First-principles data

Ni-Cu-Bi compound Ni$_3$CuBi$_2$ (P$\bar{6}$m2); LDA; ΔH$_f$: 0.38 eV per atom
RuNiSi$_2$ (ruthenium nickel silicide) (Pmn2$_1$); PBEsol; theoretical VBM–CBM gap: 0.00 eV